## intermediate of the gas-phase ligand exchange Ru(Me-amd)2(CO)2 + AlH3 → RuH(Me-amd)(CO)2 + AlH2(Me-amd), singlet, with both the old and the new bonds; Me-amd: N,N'-dimethylacetamidinate
ωB97X-D3(BJ) results
Ru-N distance (bond that the reaction breaks): 2.16 Å
Ru-N Mayer bond order (bond that the reaction breaks): 0.40
Al-H distance (bond that the reaction breaks): 1.73 Å
Al-H Mayer bond order (bond that the reaction breaks): 0.40
Ru-H distance (bond that the reaction forms): 1.66 Å
Ru-H Mayer bond order (bond that the reaction forms): 0.54

## Si(100)-(2×1), with one F on each dimer atom, etch step (*Si)SnF3 + HF(g) → *SiH + SnF4(g) (HF breaking the last Sn-Si back bond; once the site has reacted with 2 F2; Sn in place of the reacting Si atom), 1.18 nm² cell
transition-state theory on RPBE//r²SCAN+rVV10 results
remark: r2SCAN+rVV10 missed its lab check on barriers
log10 of the rate of crossing the barrier in s⁻¹ (from the gas at 1 Torr, per free site, 25 °C): -26.0
log10 of the rate of crossing the barrier in s⁻¹ (from the gas at 1 Torr, per free site, 250 °C): -13.7
log10 of the rate of crossing the barrier in s⁻¹ (from the gas at 1 Torr, per free site, 600 °C): -7.1

## orthorhombic Ti₃B₄ [Immm, #71]
RPBE results
remark: not checked against measurements
squared Drude plasma energy (along a): 24.5 eV²
squared Drude plasma energy (along b): 11.1 eV²
squared Drude plasma energy (along c): 9.32 eV²

## wurtzite gallium nitride, boron–boron complex (B_Ga–B_Ga), charge +1, spin 1/2, about C1 symmetry, nucleus: Ga with 4 N at 1.93 to 2.00 Å, 2.0 Å from the atom with the most spin
HSE06 results
remark: the isotropic part lacks core polarization
isotropic ⁶⁹Ga hyperfine coupling a: -95.8 MHz
axial ⁶⁹Ga hyperfine coupling b (A∥ = a + 2b): -1.30 MHz

## amorphous SiO2 with 4.1 OH per nm², reaction O-[C5H15N2Si]* + HfCl4 → O-HfCl3* + [C5H15N2Si]Cl at a full inhibitor layer of tris(dimethylamino)(methyl)silane (bound by SiMe(NMe2)3 + H* → SiC5H15N2* + C2H7N; 1.4 per nm²), 1.45 nm² cell, gas at 10 Pa
transition-state theory on optB88-vdW//r²SCAN+rVV10 results
remark: not checked against measurements; an unconfirmed saddle; one patch of a glass that a learned potential made; other bonds change too; the slab has a lower form; with estimated vibrations
log10 of the rate constant of the reaction from the adsorbed state in s⁻¹ (250 °C): -2.1

## Ge [Fd-3m], recoiling Ge atom, bonded to 4 Ge, 144-atom cell at 0 K, kicked along [-1 0.19 0], 47° from pointing at a bonded neighbour, on a line that passes 1.5 Å from the Ge atom 4.5 Å ahead, one trajectory after a recoil of 20.6 eV
r²SCAN molecular dynamics results
potential energy over the perfect crystal's (at 663.52 fs): 11.04 eV

## cubic Nb₃Ir [Pm3̄n, #223], r2SCAN-optimized geometry
LAK + Boltzmann transport with a constant mean free path results
remark: the same calculation in r2SCAN missed its lab check; the mean Hall coefficient's sign depends on the scattering that is assumed
ordinary weak-field Hall coefficient at 295 K (negative if electron-like): -0.248 ×10⁻¹⁰ m³/C

## atomic Cl adsorbed on Ir(111), with a quarter layer of O in fcc hollows (2×2), coverage 0.98 per nm²
r²SCAN+rVV10 results
net Bader charge on the adsorbate: -0.39 e
work function change on adsorption: 0.29 eV
magnitude of the adsorbate's Hirshfeld spin moment: 0.00 μB